DFT results

Task: estimate the r2SCAN result for NaLa(SO$_{4}$)$_{2}$·H$_{2}$O (P3$_{1}$21, #152).
Answer: NLO coefficient d$_{powder}$ 0.01 pm/V, maximum second-order NLO coefficient d for co-polarized fundamental and SH waves 0.01 pm/V and Miller's ratio 0.001 pm/V

Q: What does r2SCAN give for BaBe$_{2}$(BO$_{3}$)$_{2}$ (Fddd, #70)?
A: The F$_{vib}$ including zero-point energy at 50 K is 109 meV atom⁻¹, the F$_{vib}$ including zero-point energy at 100 K is 108 meV atom⁻¹, the F$_{vib}$ including zero-point energy at 200 K is 101 meV atom⁻¹, the F$_{vib}$ including zero-point energy at 298 K is 89 meV atom⁻¹, the F$_{vib}$ including zero-point energy at 600 K is 24 meV atom⁻¹ and the F$_{vib}$ including zero-point energy at 1000 K is -111 meV atom⁻¹.

Q: What does r2SCAN+rVV10 give for Ca$_{5}$In$_{2}$Sb$_{6}$ (Pbam, #55)?
A: The per-axis rms displacement of Ca atoms from equilibrium at 298 K is 0.116 Å, the per-axis rms displacement of In atoms from equilibrium at 298 K is 0.115 Å and the per-axis rms displacement of Sb atoms from equilibrium at 298 K is 0.109 Å.

Task: estimate the r2SCAN and HSE06 result for MnGa2SeS3 (P1).
Answer: clamped-ion dielectric permittivity ε(∞) 5.36, ionic dielectric constant 2.97, refractive index 2.32, birefringence magnitude 0.029, below-gap reflectance 0.157 and electronic contribution to the polarizability 22.5 Å³ per formula unit

Q: What does r2SCAN with spin–orbit coupling give for p-type carriers in ZnScRhO$_{4}$ (Imma, #74) (remark: The undoped crystal's own electrons and holes change the coefficient by 10 μV/K or more up to 10¹⁸ per cm³ at 900 K, and the second set's often at heavier doping and lower temperature too. Those values hang on the gap, and on giving electrons and holes the same relaxation time. r2SCAN usually makes a gap too narrow. HSE06 gives these bands a gap of 2.66 eV)?
A: The Seebeck coefficient (1e+18 cm⁻³ doping, 600 K) is 713 μV/K, the Seebeck coefficient (1e+19 cm⁻³ doping, 600 K) is 515 μV/K, the Seebeck coefficient (1e+20 cm⁻³ doping, 600 K) is 320 μV/K and the Seebeck coefficient (1e+21 cm⁻³ doping, 600 K) is 152 μV/K.

Q: What does r2SCAN+U give for VO (Pmmn, #59) (300 K)?
A: The lattice contribution to the thermal conductivity parallel to a is 74 W/m-K, the LTC along the b-axis is 59 W/m-K and the κ$_{L}$ along c is 55 W/m-K.

Task: estimate the HSE06 with spin–orbit coupling result for electrons in 6H-SiC (P63mc).
Answer: (S²σ/τ)_max at T = 300 K 16 ×10¹⁰ W/(m K² s), (S²σ/τ)_max at T = 600 K 40 ×10¹⁰ W/(m K² s) and (S²σ/τ)_max at T = 900 K 67 ×10¹⁰ W/(m K² s)

Q: What does r2SCAN give for CaCrO$_{4}$ (I4$_{1}$/a, #88) (600 K)?
A: The force from third-order IFCs as % of that from second-order IFCs at classical thermal displacements is 20, the percent of heat-carrying phonon scattering due to four-phonon processes is 20 and the coherences' conductivity κ$_{C}$ as a percentage of total lattice thermal conductivity is 28.

Q: What does HSE06 with spin–orbit coupling give for p-type carriers in RhTeCl (C2/m, #12)?
A: The peak thermoelectric power factor per relaxation time at 300 K for a thermopower magnitude of 100 μV/K or more is 15 ×10¹⁰ W/(m K² s).

Task: estimate the r2SCAN result for BiSc2TaO8 (Cmmm).
Answer: highest polar longitudinal optical phonon frequency 747 cm⁻¹

Task: estimate the r2SCAN+U result for SnMoF$_{6}$ (C2/m, #12) (remark: has imaginary modes; without LO-TO splitting).
Answer: maximum zone-center phonon frequency (no LO-TO splitting) 605 cm⁻¹

Q: What does r2SCAN give for LaOBr (P4/nmm, #129)?
A: The per-axis rms displacement of La atoms from equilibrium at 0 K is 0.034 Å, the per-axis rms displacement of O atoms from equilibrium at 0 K is 0.057 Å and the per-axis rms displacement of Br atoms from equilibrium at 0 K is 0.048 Å.

Task: estimate the r2SCAN result for Ca$_{3}$Ti$_{2}$O$_{7}$ (I4/mmm, #139) (remark: has imaginary modes).
Answer: clamped-ion dielectric permittivity ε(∞) 4.95, refractive index 2.22, birefringence magnitude 0.015, below-gap reflectance 0.144, electronic contribution to the polarizability 19.5 Å³ per formula unit and highest polar longitudinal optical phonon frequency 826 cm⁻¹
Measurements on Ca3Ti2O7 (Cmc21) find a refractive index of 2.22 (at 589 nm, greatest principal value, annealed at 1200 C).

Q: What does HSE06 with spin–orbit coupling give for electrons in LaTiTaO6 (C2) (remark: The electrons are so heavy that they may hop rather than move in bands, which the calculation assumes)?
A: The (S²σ/τ)_max at T = 300 K is 8.0 ×10¹⁰ W/(m K² s), the (S²σ/τ)_max at T = 600 K is 10 ×10¹⁰ W/(m K² s) and the (S²σ/τ)_max at T = 900 K is 9.9 ×10¹⁰ W/(m K² s).

Q: What does r2SCAN+rVV10 give for TaS$_{2}$ (R$\bar{3}$m, #166)?
A: The mean on-site force constant Φ$_{ii}$ of Ta is 203 N/m and the mean on-site force constant Φ$_{ii}$ of S is 170 N/m.

Q: What does r2SCAN give for ScAuGe (P63mc)?
A: The slope of ω(P) for the highest-energy phonon is 3.7 cm-1/GPa, the Grüneisen constant of the highest-frequency vibration is 1.58, the lowest mode Grüneisen constant from 50 cm-1 upwards is 1.51 and the bulk modulus of elasticity is 109 GPa.